Calculated properties

Task: estimate the WC result for indium monosulfide (InS) in I4/mcm.
Answer: formation energy -0.56 eV/atom
In the lab, InS (Pnnm) shows a formation enthalpy of -138.1 kJ/mol (298.15 K).

Q: What does PBE+U give for Ca3ZnF8 in Cmmm (-3.6% biaxial strain in the (100) plane) (remark: doubtful: it includes the strain energy of another functional's geometry)?
A: The energy relative to the unstrained cell is 35.04 meV/atom.

Q: What does PBE+D3(BJ) give for SnCdO2 in P4mm?
A: The volume is 17.0 Å³/atom.

Task: estimate the r²SCAN result for yttrium orthoaluminate (YAlO3) in R-3c (biaxially strained by +2.25% in the (0001) plane).
Answer: energy relative to the unstrained cell 15.52 meV/atom and mean in-plane stress, positive in tension 10.94 GPa